Computed values

crystal & theory & remark & nearest Zn neighbor distance at the minimum-energy binding site [Å] & adatom z coordinate at its ground-state site, with the clean surface's topmost atom at z = 0 [Å] & Bader charge q in the most favorable site [e] & Hirshfeld spin moment (absolute value) of the adsorbed atom at its global-minimum adsorption site [μB] \\
\hline
a single Rh adatom on Zn(0001) & r2SCAN+rVV10 & the adatom is partly embedded, or the surface buckles under it & 2.24 & 1.30 & -0.60 & 0.00 \\